First-principles data

* a-(Ta$_{2}$O$_{5}$)$_{0.342}$(MgO)$_{0.336}$(HfO$_{2}$)$_{0.322}$: r2SCAN+rVV10 (remark: a learned potential made the glass) mass density 7.704 g/cm^3, elastic modulus 116 GPa, average cation coordination number 5.83, average nearest-neighbor bond length 2.035 Å, formation energy -3.21 eV/atom
* a-Ge$_{33}$Se$_{27}$S$_{40}$ (at.%): r2SCAN+rVV10 (remark: a learned potential made the glass) mass density 3.273 g/cm^3, elastic modulus 16.3 GPa, average coordination number Z 2.65, average nearest-neighbor bond length 2.293 Å, formation energy -0.247 eV/atom
* a-Si$_{0.72}$B$_{0.11}$Al$_{0.1}$La$_{0.07}$O$_{0.969}$N$_{0.594}$: r2SCAN+rVV10 (remark: a learned potential made the glass) mass density 2.932 g/cm^3, elastic modulus 121 GPa, average cation coordination number 4.13, average nearest-neighbor bond length 1.784 Å, formation energy -2.21 eV/atom
* a-(SiO$_{2}$)$_{0.817}$(Y$_{2}$O$_{3}$)$_{0.183}$: r2SCAN+rVV10 (remark: a learned potential made the glass) mass density 3.194 g/cm^3, elastic modulus 77.8 GPa, average cation coordination number 4.69, average nearest-neighbor bond length 1.901 Å, formation energy -3.23 eV/atom
* a-Ge$_{50}$As$_{17}$Se$_{12}$S$_{21}$ (at.%): r2SCAN+rVV10 (remark: a learned potential made the glass) mass density 4.458 g/cm^3, elastic modulus 44.0 GPa, average coordination number Z 3.17, average nearest-neighbor bond length 2.426 Å, formation energy -0.0529 eV/atom
* a-La$_{0.56}$Sr$_{0.44}$O$_{0.884}$N$_{0.264}$: r2SCAN+rVV10 (remark: a learned potential made the glass) mass density 5.324 g/cm^3, elastic modulus 56.5 GPa, average cation coordination number 5.29, average nearest-neighbor bond length 2.479 Å, formation energy -2.75 eV/atom
* a-(HfO$_{2}$)$_{0.796}$(Ta$_{2}$O$_{5}$)$_{0.075}$(SiO$_{2}$)$_{0.129}$: r2SCAN+rVV10 (remark: a learned potential made the glass) mass density 8.394 g/cm^3, elastic modulus 134 GPa, average cation coordination number 5.98, average nearest-neighbor bond length 2.044 Å, formation energy -3.52 eV/atom
* Fe$_{38}$Ni$_{38}$P$_{24}$ amorphous alloy (at.%): r2SCAN (remark: a learned potential made the glass) mass density 7.411 g/cm^3, average coordination number Z 11.8, average nearest-neighbor bond length 2.507 Å, formation energy -0.230 eV/atom